Simulation summary

ordered Si0.5Ge0.25Sn0.25 (P3m1), P = 1 GPa
functional: r²SCAN
volume: 23.9 Å³ per atom

TiN (P63/mmc), with the lattice vectors of ZrN
functional: GGA-PBE
remark: doubtful
mean Fermi velocity: 2.844 10⁵ m/s

Fe9PtPd2 (Cmmm)
functional: GGA-PBEsol
energy of formation: 0.05 eV per atom

Cs4HgNi3F12 (Cmmm)
functional: PBE+U
net moment: 0.10 μB per atom